Simulation summary

InGaZnO<sub>4</sub> in P2/m, Pt substitutional on Ga, Ga and Zn ordered in rows, charge 0, spin 1/2, about Cs symmetry, nucleus: Ga with 5 O at 1.91 to 2.02 Å, 3.14 Å from the atom with the most spin / r²SCAN on HSE06 geometries / quadrupole coupling eQVzz/h of ⁶⁹Ga: 15.2 MHz / net spin on the atom (in its Voronoi cell): -0.002 electrons
GaN, interstitial W, charge +3, spin 1/2, about Cs symmetry, nucleus: Ga with 3 N at 1.94 to 1.95 Å, 1 W at 2.40 Å and 5 Ga at 2.48 to 2.56 Å, part of the defect, 2.4 Å from the atom with the most spin / DD-PBE0 on HSE06 geometries / quadrupole coupling eQVzz/h of ⁶⁹Ga: -40.1 MHz / net spin on the atom (in its Voronoi cell): -0.027 electrons
ZnO, pair made of a Ga substitutional on Zn and a missing Zn atom, charge +1, spin 1, about Cs symmetry, nucleus: Ga with 4 O at 1.81 to 1.90 Å, part of the defect, 4.77 Å from the atom with the most spin / PBEsol on HSE06 geometries / quadrupole coupling eQVzz/h of ⁶⁹Ga: -19.8 MHz / net spin on the atom (in its Voronoi cell): 0.000 electrons
β-Ga<sub>2</sub>O<sub>3</sub> in C2/m, pair made of a N substitutional on O and a missing O atom, charge +2, spin 1/2, on the O site with 4 Ga at a mean 2.01 Å and the O site with 3 Ga at a mean 1.87 Å, about C1 symmetry, nucleus: Ga with 3 O at 1.84 to 1.87 Å and 1 N at 1.89 Å, 1.89 Å from the atom with the most spin / HSE / quadrupole coupling eQVzz/h of ⁶⁹Ga: 13.1 MHz / field-gradient asymmetry η: 0.61 / net spin on the atom (in its Voronoi cell): -0.001 electrons / net s spin on the atom (in its PAW sphere): -0.007 electrons / net p spin on the atom (in its PAW sphere): -0.009 electrons / net d spin on the atom (in its PAW sphere): 0.009 electrons
bixbyite In2O3 in Ia-3, Ga on In's site next to a vacancy of In, charge 0, spin 1/2, on the In site with 6 O at a mean 2.19 Å and the In site with 6 O at a mean 2.19 Å, about C1 symmetry, nucleus: Ga with 5 O at 1.88 to 2.12 Å, part of the defect, 3.3 Å from the atom with the most spin / DD-PBE0 on HSE06 geometries / quadrupole coupling eQVzz/h of ⁶⁹Ga: -14.9 MHz / net spin on the atom (in its Voronoi cell): 0.000 electrons
alpha-quartz SiO<sub>2</sub>, pair made of a Ga substitutional on Si and a P substitutional on Si, charge -1, spin 1/2, about C1 symmetry, nucleus: Ga with 4 O at 1.79 to 1.83 Å, part of the defect, 3.14 Å from the atom with the most spin / DD-PBE0 on HSE06 geometries (remark: this charge is never the stable one) / quadrupole coupling eQVzz/h of ⁶⁹Ga: 12.3 MHz / net spin on the atom (in its Voronoi cell): 0.000 electrons